Simulation summary

With HSE06, we obtain for ZnBeS2 (I-42d) a calculated least direct gap of 4.14 eV, a density of 3.41 g/cm³ and an energy above competing phases of 18 meV/atom. With HSE06, we obtain for Ca2In2O5 (Cmcm) a calculated least direct gap of 3.92 eV, a density of 5.52 g/cm³ and an energy above competing phases of 27 meV/atom. With HSE06, we obtain for Mg2ZnAs2 (I41/acd) a calculated least direct gap of 1.60 eV. With r2SCAN+U, we obtain for CdNiO2 (R-3m) a calculated least direct gap of 1.09 eV. With HSE06, we obtain for HgTe4 (P3121) a calculated least direct gap of 1.30 eV. With HSE06+D3, we obtain for K2RuO2 (I4/mmm) a calculated least direct gap of 0.75 eV, a density of 3.37 g/cm³ and an energy above competing phases of 266 meV/atom. With HSE06, we obtain for half-Heusler LiMgSb (F-43m) a calculated least direct gap of 2.51 eV and a calculated band gap with spin-orbit coupling of 1.44 eV. With HSE06, we obtain for V3WS6 (P6322) a calculated least direct gap of 1.03 eV. Calculations on RbPrCdS3 (P63mc) with HSE06 (remark: 4f levels left out) yield a calculated least direct gap of 3.01 eV and a calculated band gap with spin-orbit coupling of 2.97 eV. With HSE06, we obtain for InSb3O6 (Pbca) a calculated least direct gap of 2.54 eV. Calculations on Cs2Cd5SnSe8 (Cc) with HSE06 yield a calculated least direct gap of 1.89 eV. Calculations on Si2O3(CN2) (R32) with HSE06 yield a calculated least direct gap of 6.53 eV. With HSE06+D3, we obtain for HgInAlTe4 (I-4) a calculated least direct gap of 1.63 eV, a density of 6.28 g/cm³ and an energy above competing phases of 10 meV/atom. Calculations on CuTaVO6 (P21/c) with HSE06 yield a calculated least direct gap of 3.39 eV. With HSE06, we obtain for AgNbMo2Te6 (P63/mcm) a calculated least direct gap of 0.94 eV. With r2SCAN, we obtain for half-Heusler TaIrGe a calculated least direct gap of 1.99 eV.